First-principles data

formula & symmetry & theory & optical reflectivity R at 450 nm [%] & optical reflectivity R at 550 nm [%] & optical reflectivity R at 633 nm [%] & optical reflectivity R at 650 nm [%] \\
\hline
Ru$_2$MnAl & Fm$\bar{3}$m & DFT (r2SCAN) & 57 & 56 & 59 & 59 \\
HfCuGe$_2$ & P4/nmm & DFT (r2SCAN) & 48 & 56 & 53 & 53 \\
AuAg₂Te₃ & Immm, No. 71 & DFT (r2SCAN) & 37 & 25 & 73 & 77 \\
RuAl$_5$ & I4/mcm & DFT (r2SCAN) & 47 & 50 & 48 & 48 \\
Ca3Rh2Cu & P4/mmm & DFT (r2SCAN) & 57 & 64 & 69 & 69 \\
dihafnium nitride & P4$_2$/mnm & DFT (r2SCAN) & 40 & 41 & 44 & 45 \\
NbSiP & I4/mmm & DFT (r2SCAN) & 42 & 45 & 49 & 49 \\
Ru₂NpGd & P4/mmm, No. 123 & DFT (r2SCAN) & 54 & 54 & 60 & 60 \\
LiPb2Br6 & Pnnm & r²SCAN+rVV10 & 12 & 12 & 13 & 13 \\
ScIrZn & P-62m & DFT (r2SCAN) & 53 & 43 & 53 & 59 \\
TlBi$_2$ & P6/mmm & r²SCAN+rVV10 & 63 & 67 & 76 & 75 \\
La2Au3Sb & Fmmm & DFT (r2SCAN) & 43 & 45 & 48 & 49 \\